Calculations on tetragonal RhIn3 in P42/mnm with r²SCAN yield a ΔHf of -0.39 eV/atom.

With PBEsol, we obtain for monoclinic PrNiAs2 in P21/m a ΔHf of -0.91 eV/atom.